First-principles data

sodium hydroxide in No. 57 by r²SCAN+D4 => energy relative to the P21/m structure -9.95 meV/atom
hafnium indium carbide MAX phase, biaxially strained by +4.5% in the (0001) plane by DFT-PBE => density of states within about 0.2 eV of the Fermi level 0.263 states/eV per atom, mean in-plane stress, positive in tension 11.81 GPa
Re$_{2}$Ta in No. 139 by DFT-PBE => volume 15.9 Å³/atom
MgZnCl4 in P-4m2, -1% uniaxial strain along [110] by r²SCAN+D3(BJ) => lattice constant a 3.751 Å, lattice constant c 10.45 Å, density 2.614 g/cm³, mean distance to the nearest neighbour 2.306 Å, shortest distance from Zn to its first shell of neighbours 2.283 Å, longest distance from Zn to its first shell of neighbours 2.283 Å
HfPd3 in R-3m by r²SCAN+rVV10 => density of states within about 0.4 eV of the Fermi level 0.196 states/eV per atom
Br$_{2}$MnO$_{2}$Ti in No. 25, ε_[100] = -1%, uniaxial by DFT (LDA) => largest spin moment on one atom 4.554 μB, energy relative to the unstrained cell 0.757 meV/atom, uniaxial stress, positive in tension -1.371 GPa
HfNbO8Ti2 in Cmm2, orthorhombic, +1% strain applied along the [100] axis by DFT-PBEsol => longest distance from O to its first shell of neighbours 2.072 Å, mean transverse strain -0.147 %
ordered AlSe$_{0.5}$S$_{0.5}$ in No. 156 by PBE+D3(BJ) => volume 22.9 Å³/atom